DFT results

LDA predicts that Ti4PdPtNi2Si4 (space group #6) (remark: doubtful: it includes the strain energy of another functional's geometry) has an enthalpy of mixing ΔH_mix from the Pmc21 end members Ti2PtNiSi2 and Ti2PdNiSi2 of -0.089 meV atom⁻¹.